Simulation summary

compound  symmetry  case  functional  remark  result
Al3PAs2  Imm2  -  PBEsol  without LO-TO splitting  ω_max(Γ) 418 1/cm
Ni7Ta  P-6m2  neutral nickel monovacancy (V_Ni) (site 3 of 3), supercell of 24 atoms, under tantalum-rich conditions  PET-OMAD-S (machine-learned potential)  -  defect formation enthalpy ΔHf 1.54 eV
GeSn  Cm  arsenic incorporated on the germanium sublattice (As_Ge) (next to 2 Ge and 2 Sn), substituted fraction x = 1/18  r2SCAN  -  substitution energy 0.18 eV
(110) Pb3S3Se2Sn2 surface  I4mm  11.8 Å thick film  SCAN  doubtful: it includes the strain energy of another functional's geometry  surface energy γ 0.14 J/m²
BI12Zr6  R-3  neutral zirconium monovacancy (V_Zr), cell size N_atoms = 38  r2SCAN  -  largest displacement of a host atom 0.268 angstrom
BiInMg14  P-6m2  neutral magnesium monovacancy (V_Mg) (next to 2 In and 10 Mg), cell size N_atoms = 48  r2SCAN  -  average outward displacement of the defect's nearest neighbors -0.035 angstrom; largest displacement of a host atom 0.085 angstrom
K2NiF4-type Ba2O4Zr  -  tantalum incorporated on the barium sublattice (Ta_Ba), substituted fraction x = 1/10  HSE06  doubtful: it includes the strain energy of another functional's geometry  substitution energy 6.55 eV
Nb2ReS8Ta  Imm2  phosphorus incorporated on the sulfur sublattice (P_S) (site 3 of 4), substituted fraction x = 1/16  HSE06+D3(BJ)  doubtful: this method may have relaxed the cell to another structure than the given one  DOS near EF (about ±0.4 eV) 0.269 states/eV per atom